According to r2SCAN, V2RhPt8 [No. 12] has a ΔHf of -0.37 eV atom⁻¹.
At the r2SCAN+rVV10 level, BaAg2SiTe4 [No. 23] shows a solar absorptance αs (opaque) of 70 %, a daylight transmittance of a 10 nm film of 54 %, a width of the photon-energy range with hyperbolic dispersion of 0.00 eV and an average imaginary part of the interband relative permittivity (800–2500 nm) of 0.35.
At the r2SCAN level, YAgW2O8 [No. 2] shows a stiffness coefficient c24 of 15.1 GPa, a stiffness coefficient c25 of -22.4 GPa, a stiffness coefficient c26 of -13.0 GPa, a stiffness coefficient c34 of 8.8 GPa, a stiffness coefficient c35 of -6.8 GPa and a stiffness coefficient c36 of -4.8 GPa.
According to r2SCAN, HfTiMoPt [F-43m] has a g(EF) of 0.37 per eV per atom.
At the r2SCAN level, Y2ScPd9 [No. 123] shows an average QTAIM atomic volume of Y of 13.1 Å^3, an average QTAIM atomic volume of Sc of 10.0 Å^3 and an average QTAIM atomic volume of Pd of 18.2 Å^3.
At the r2SCAN+rVV10 level, ZrSn2Br8 [No. 12] shows an average QTAIM charge of Zr of 2.25 e, an average QTAIM charge of Sn of 1.23 e and an average QTAIM charge of Br of -0.59 e.
At the r2SCAN+U level, VPO4·2H2O [No. 14] shows an oxygen 2p occupation number per atom of 5.0 and an occupied O 2p band centre relative to the VBM of -4.80 eV.
According to r2SCAN, Ba3Y2O5F2 [No. 139] has a conduction-band effective mass of 0.56 m₀.